First-principles data

HSE gives Te at the S position (Te_S) in GaPSSe₃ in P1 (on 1 of 6 sublattice sites) a calculated largest spacing between adjacent energy levels near the Fermi level of 2.372 eV and a calculated gap between the highest occupied and lowest unoccupied levels of 2.372 eV.